First-principles data

| formula | symmetry | case | method | remark | result |
|---|---|---|---|---|---|
| a-SiO$_2$ with a surface OH coverage of 4.1 per nm² | - | reaction OH* + Hacac → acac* + H2O (Hacac = acetylacetone (enol)), cell footprint 1.45 nm² | HSE06-D3(BJ)//r2SCAN+rVV10 | r2SCAN+rVV10 missed its lab check on barriers; a higher saddle may lie on the way; one patch of a glass that a learned potential made; the slab has a lower form | activation barrier (from the adsorbed state) 1.45 eV; transition-state energy (relative to the separated reactants) 0.27 eV |
| the aqueous cleavage of the Si-O bond of Si(CH3)3-OH (a cluster model of a low-k organosilicate) by HF2⁻ | - | 3 further explicit waters, etchant at 1 mol/L, direct path with no adduct | ωB97M-V/SMD//B3LYP-D4 | this method missed its lab check | Gibbs energy of the reactant complex relative to the separated reactants (25 °C) 20.7 kJ/mol; Gibbs energy of the transition state relative to the separated reactants (Si-F forms, Si-O breaks and H transfer, 25 °C) 77.4 kJ/mol; Gibbs energy of the product complex relative to the separated reactants (25 °C) 18.2 kJ/mol |
| hydrogenated amorphous silicon carbide (a-SiC:H, 42 at.% H, Si$_{40}$C$_{44}$H$_{60}$ cell) | - | reaction Si-H + HCl → Si-Cl + H2 of one molecule with one Si-H bond, single site chosen for low TS energy, bond length: 1.49 Å, attacked Si coordination: 1 H + 3 C, leaving H coordination: 1 Si | transition-state theory on r2SCAN+rVV10 | not checked against measurements; the glass is a bond-switching model; no tunnelling or back reaction | log10 of the prefactor in s⁻¹ (including the zero-point term, 25 °C) 13.4; log10 of the rate constant in s⁻¹ (once the molecule is beside the bond, 400 °C) 6.6; log10 of the rate per bond in s⁻¹ (in equilibrium with the gas at 1 bar, 400 °C) 0.5; log10 of the prefactor in s⁻¹ (including the zero-point term, 400 °C) 13.2; log10 of the rate constant in s⁻¹ (once the molecule is beside the bond, 900 °C) 9.4; log10 of the rate per bond in s⁻¹ (in equilibrium with the gas at 1 bar, 900 °C) 3.0 |
| InGaZnO$_4$ in the amorphous phase | - | O atom (bonded to 2 In, 1 Ga and 1 Zn at 1.89 to 2.25 Å), pristine, quenched model 4 | LAK on r2SCAN geometries | such values missed their lab check; a learned potential made the glass | quadrupole coupling C_Q of ¹⁷O 2.43 MHz |
| cyclo[CH$_2$CH$_2$CH$_2$CHCH]_ads → cyclo[CH$_2$CH$_2$CHCHCH]_ads + H_ads at the ruthenium (0001) surface | - | - | RPBE//rev-vdW-DF2 | not checked against measurements | reaction energy (each species adsorbed separately) -0.15 eV |
| AlN(0001) surface with three F atoms per four surface Al atoms | - | surface Al atom (bonded to 3 N and 2 F; 1.7 Å below the surface's top heavy atom; one of 3 alike) | HSE06 ΔSCF on r2SCAN+rVV10 geometries | its lab check passed, but had no case like this; the slab has an unscreened polarization field; its calibration, in a metal, may not carry over | core-level Al 2p3/2 binding energy (from the vacuum level, calibrated to one measured line) 81.39 eV |
| breakup of surface-bound SiF$_3$N(CH$_3$)$_2$ into surface-bound SiF$_2$N(CH$_3$)$_2$ and F fragments on (021)-oriented, Si-terminated C49 TiSi$_2$ (crystal axes chosen so that a < c < b) | - | - | harmonic transition-state theory on RPBE//rev-vdW-DF2 | DFT didn't follow the whole path | log10 of the backward rate constant in s⁻¹ (300 °C, per site at unit coverages) 6.8; log10 of the reaction probability per collision from the gas (300 °C) -16.0 |
| gas-phase reaction YCp2(CF3) → YCp2 + CF3 | - | - | a collision-limit estimate on PBE0-D3(BJ) | not checked against measurements | log10 of an upper bound on the high-pressure rate constant in s⁻¹ (200 °C) -18.5; log10 of an upper bound on the high-pressure rate constant in s⁻¹ (300 °C) -12.0; log10 of an upper bound on the high-pressure rate constant in s⁻¹ (400 °C) -7.4 |
| amorphous In-Ga-Zn-O (In:Ga:Zn = 1:1:2) | - | In atom (bonded to 5 O; 2.47 Å from the defect) at an O vacancy (charge 0; the missing O was bonded to 2 In and 2 Zn; nearest metals Zn at 1.7 Å, In at 1.8 Å, In at 2.5 Å, Zn at 2.6 Å and Zn at 3.5 Å) | LAK on r2SCAN geometries | such values missed their lab check, which had only other elements; a learned potential made the glass | quadrupole coupling C_Q of ¹¹⁵In 213 MHz |
| Mg substituting for Ru at the Σ5 (310)[001] symmetric tilt grain boundary in CsCl-type RuAl | - | substituting for Ru 0.6 Å from the boundary plane, one solute atom per 0.84 nm² | r2SCAN | not checked against measurements | segregation energy from a substitutional site in bulk RuAl (negative if bound) -0.14 eV |
| the gas-phase oxidative addition RuH2(PF3)3 + H2 → RuH4(PF3)3 | - | - | transition-state theory with Eckart tunneling on ωB97M-V//ωB97X-D3(BJ) | this method missed its lab check on rates; in ωB97M-V at 300 °C it's limited by collisions, so only an upper bound; overstated, as the saddle lies below the reactants; may be far slower at low pressure | log10 of the rate constant in cm³ molecule⁻¹ s⁻¹ (100 °C, high-pressure limit) -8.8; log10 of the rate constant in cm³ molecule⁻¹ s⁻¹ (200 °C, high-pressure limit) -8.8; log10 of the rate constant in cm³ molecule⁻¹ s⁻¹ (300 °C, high-pressure limit) -8.7; log10 of the rate constant in cm³ molecule⁻¹ s⁻¹ (400 °C, high-pressure limit) -8.7 |
| 4H-silicon carbide | No. 186 | Ga-vacancy pair (GaSi–VSi), at the global minimum of its migration energy profile | r2SCAN | a rival form or path lies close; the pair may not be bound; the supercell may bias an open shell's anisotropy; not checked against measurements | lowest principal value of the elastic dipole (positive if it expands the crystal) (charge -1, Fermi level at the valence band top) -21.2 eV; middle principal value of the elastic dipole (positive if it expands the crystal) (charge -1, Fermi level at the valence band top) -5.5 eV; highest principal value of the elastic dipole (positive if it expands the crystal) (charge -1, Fermi level at the valence band top) 7.0 eV |
| indium zinc oxide (amorphous, 1 In per 2 Zn) | - | In atom (bonded to 6 O; 3.66 Å from the defect) at an O vacancy (charge 0; the missing O was bonded to 2 In and 2 Zn; nearest metals Zn at 1.7 Å, In at 1.8 Å, In at 2.1 Å, Zn at 2.9 Å and Zn at 3.5 Å) | LAK on r2SCAN geometries | such values missed their lab check, which had only other elements; a learned potential made the glass; it may ionize in a larger cell | quadrupole coupling C_Q of ¹¹⁵In 271 MHz |
| alpha-Al2O3 | R-3c | W on Al's site, neutral, 3 unpaired electrons | HSE06 | - | on-site force constant of W (softest direction) 34.0 eV/Å²; on-site force constant of W (intermediate direction) 39.7 eV/Å²; on-site force constant of W (stiffest direction) 39.7 eV/Å² |
| water-induced Ge–H bond scission in the Ge(GeH$_3$)$_3$–H cluster model of Ge in aqueous media | - | +3 explicit H2O, pure H2O, direct, no adduct | PBE0-D3(BJ)/SMD//B3LYP-D4 | this method missed its lab check | Gibbs energy of the reactant complex relative to the separated reactants (25 °C) 17.6 kJ/mol; Gibbs energy of the transition state relative to the separated reactants (Ge-O forms, Ge-H breaks and 4 H transfers, 25 °C) 188.5 kJ/mol; Gibbs energy of the product complex relative to the separated reactants (25 °C) 24.3 kJ/mol |
| gaseous CuH(hfac) | - | name: (hexafluoroacetylacetonato)hydridocopper | binary-encounter-Bethe (BEB) theory on Hartree-Fock orbitals with an ωB97M-V threshold | not checked against measurements; Hartree-Fock's electronic state may differ from DFT's | total electron-impact ionization cross section at 12 eV 0.270 Å²; total electron-impact ionization cross section at 15 eV 0.960 Å²; total electron-impact ionization cross section at 20 eV 2.62 Å²; total electron-impact ionization cross section at 30 eV 7.47 Å²; total electron-impact ionization cross section at 50 eV 13.4 Å²; total electron-impact ionization cross section at 70 eV 16.0 Å² |
| gas-phase dissociative electron attachment e⁻ + CaMe2 → CaMe + CH3⁻ | - | - | PBE0-D3(BJ)//ωB97X-D3(BJ) | not checked against measurements | thermochemical threshold energy at 0 K 2.07 eV |
| AlAs (aluminum arsenide) | No. 216 | undissociated screw dislocation, Burgers vector 1/2⟨110⟩, line along ⟨110⟩, core structure: glide set, reconstructed with a double period, dipole array with cores 20 Å apart | dielectric-dependent r2SCAN hybrid on r2SCAN geometries | not checked against measurements | line energy (core and elastic parts) 0.872 eV/Å |
| reaction of the F⁻ anion with Si(GeH$_3$)F$_2$–GeH$_3$ (model compound for SiGe) that cleaves the Si–Ge linkage in water | - | 3 additional explicit water molecules, 1 M etchant, associative mechanism | r2SCAN-D4/SMD//B3LYP-D4 | this method missed its lab check; ωB97M-V's barriers for Ge and SiGe are far above those from measured etch rates | Gibbs energy barrier at 25 °C (largest rise from the reactants or any minimum reached first) 43.4 kJ/mol; log10 of the Eyring rate per bond in s⁻¹ (25 °C, 1 mol/L of etchant) 5.2 |
| crystalline InAs (F-43m) containing 6.25 Ge_In impurities per hundred In sites (1.1×10²¹ cm⁻³) | - | periodically repeated neutral impurity, at the pure host's r2SCAN+rVV10 lattice constants, SOC not included | r2SCAN | the same calculation in HSE06 missed its lab check | calculated change in the band gap (undoped host with as many electrons in jellium) -0.015 eV |
| wurtzite BeO | P63mc | interstitial Na, with the pure elements as reservoirs | r2SCAN with HSE06 band edges | a lower state may be missing; not checked against measurements | formation energy with Fermi level in mid gap 6.09 eV; most stable charge with Fermi level in mid gap 1 e |
| anatase titanium dioxide | No. 141 | Ti-site Fe (FeTi), charge +2, spin 2, about Cs symmetry, nucleus: O with 1 Fe at 1.90 Å and 2 Ti at 2.16 to 2.33 Å, 1.9 Å from the atom with the most spin | r2SCAN on HSE06 geometries | a lower, rearranged state exists; in a test radical the isotropic part was over 25% off the all-electron value | isotropic ¹⁷O hyperfine coupling a -27.3 MHz; axial ¹⁷O hyperfine coupling b (A∥ = a + 2b) -29.1 MHz |
| gaseous ZrCpBr3⁺ | - | doublet, cation of: tribromo(cyclopentadienyl)zirconium | ωB97X-D3(BJ) | - | shortest Zr-C distance (center to ligand) 2.543 Å; longest Zr-C distance (center to ligand) 2.605 Å; shortest Zr-Br distance (center to ligand) 2.437 Å; longest Zr-Br distance (center to ligand) 2.463 Å; smallest Br-Zr-Br angle 108 degrees; largest Br-Zr-Br angle 111 degrees |
| the aqueous cleavage of the Si-C bond of SiF3-CH3 (a cluster model of a low-k organosilicate) by water (helped by NH3) | - | 3 further explicit waters, etchant at 1 mol/L, associative path | r2SCAN-D4/SMD//B3LYP-D4 | this method missed its lab check | Gibbs energy barrier at 25 °C (largest rise from the reactants or any minimum reached first) 131.1 kJ/mol; log10 of the Eyring rate per bond in s⁻¹ (25 °C, 1 mol/L of etchant) -10.2 |